Calculated properties

Task: estimate the r²SCAN+U result for Cu3Ge2Nb2O12 (P-1).
Answer: formation energy from the elements -1.92 eV per atom

Q: What does r2SCAN give for NbInBO3N (P3)?
A: The calculated band gap is 0.82 eV.

Task: estimate the r2SCAN result for the (210) surface of ZnHfSi (Pnma) (slab: large).
Answer: E_ads(H) from r2SCAN -0.32 eV

Task: estimate the r2SCAN result for Zr4N3 (C2/m).
Answer: mass per unit volume 6.97 g/cc, ΔE vs. competing phases 1 meV/atom, cohesive energy 7.01 eV per atom and DOS(E_F) 0.36 per eV per atom

Q: What does r2SCAN give for the (015) surface of WV (Imma)?
A: The work function Φ is 4.06 eV.

Task: estimate the r2SCAN result for the (101) surface of Ti2BN (Cmcm).
Answer: E_surf 2.15 J/m²

Q: What does r2SCAN give for the (001) surface of Nb12Ga3MnO35F (P1) (remark: may be polar)?
A: The E_surf is 0.79 J/m².

Q: What does r2SCAN give for the (001) surface of Sr2TiGeO6 (P4/mmm)?
A: The E_surf is 1.17 J/m².

Task: estimate the r2SCAN result for MoK2Te2 (Cmce).
Answer: magnetic moment per atom 0.00 Bohr magnetons per atom

Task: estimate the r²SCAN+rVV10 result for Ga2HfS4 (P3m1).
Answer: bulk modulus B_0 37 GPa

Task: estimate the r2SCAN result for ZnBeGe2As4 (I-4).
Answer: V/N 21.1 A^3/atom

Task: estimate the HSE06 result for Be4Ba4Ge19 (I-43m).
Answer: calculated smallest direct band-gap energy E_g,dir 0.79 eV and calculated energy gap including spin-orbit interaction 0.76 eV

Task: estimate the r²SCAN+U result for Mn3Zn2O8 (P4_332).
Answer: formation energy from the elements -1.82 eV per atom

Q: What does HSE06 give for BiGa(BO3)2 (R-3c)?
A: The calculated smallest direct band-gap energy E_g,dir is 5.40 eV and the calculated energy gap including spin-orbit interaction is 4.38 eV.

Task: estimate the r2SCAN result for a H(i) center in beta-Si3N4.
Answer: M_tot(host cell + one H atom) − M_tot(host cell) 1 μB

Task: estimate the r2SCAN result for Al2MgLi (I4/mmm).
Answer: shear modulus μ 36 GPa and tensile modulus 88 GPa

Task: estimate the r²SCAN+rVV10 result for CuRbSe (Pnma).
Answer: calculated smallest direct band-gap energy E_g,dir 1.69 eV

Task: estimate the HSE06 result for ErCl2 (F-43m) (remark: 4f levels left out).
Answer: calculated band gap 0.00 eV

Task: estimate the a fit to the RPA's screening (on r²SCAN's bands) result for LiCa3AlAs2S2 (R3m).
Answer: inverse screening radius 1.22 Å⁻¹

Task: estimate the r2SCAN result for Al3GaAuCu3O8 (R-3m).
Answer: mass per unit volume 6.64 g/cc, ΔE vs. competing phases 42 meV/atom and cohesive energy 5.26 eV per atom

Task: estimate the HSE06 result for CaCd2F6 (P-3m1).
Answer: calculated band gap 5.97 eV

Task: estimate the r2SCAN result for orthorhombic perovskite TaNaO3 (Pnma).
Answer: mass per unit volume 7.15 g/cc, ΔE vs. competing phases -56 meV/atom and cohesive energy 6.41 eV per atom
When it is measured, the density is 7.127 g/cm³ (single crystal).

Q: What does the study of a defect (r²SCAN+rVV10, against HSE06's band edges, with one trapped carrier's self-interaction removed) give for a K(Ba) center in Ba2SiS3F2 (Pnma)?
A: The defect formation energy for a midgap Fermi level, minimized over the allowed atomic chemical potentials is 0.38 eV.

Q: What does r2SCAN give for a neutral Mo vacancy in LaMoS3 (R-3)?
A: The ΔM_tot per vacancy is 0.00 μB.

Q: What does r²SCAN+rVV10 give for Sn2Zr2SbTe (P4/nmm)?
A: The V/N is 24.0 A^3/atom.

Task: estimate the HSE06 result for Hf2Ba4C2O7 (P4/nmm).
Answer: calculated smallest direct band-gap energy E_g,dir 4.32 eV and calculated energy gap including spin-orbit interaction 4.25 eV

Q: What does r²SCAN+rVV10 give for CuSr4SbTe3 (P6_3/mmc)?
A: The bulk modulus B_0 is 42 GPa.

Q: What does r2SCAN give for RbLa5O5Te3 (P4/nmm)?
A: The V/N is 24.0 A^3/atom.

Q: What does HSE06 give for CoLaLi2H8 (P-3m1)?
A: The calculated smallest direct band-gap energy E_g,dir is 3.45 eV and the calculated energy gap including spin-orbit interaction is 2.61 eV.

Q: What does HSE06 give for NbCu2CsSe2S2 (Cc)?
A: The calculated band gap is 2.51 eV.

Q: What does r²SCAN+U give for CuPbO2 (Imma)?
A: The maximum local magnetic moment is 0.62 μB, the volume magnetization μ_0M is 0.00 T and the energy by which FM order is favored over the best competing order is -62 meV per magnetic atom.

Task: estimate the r2SCAN result for Ni5Co6Lu5 (Imm2).
Answer: V/N 14.4 A^3/atom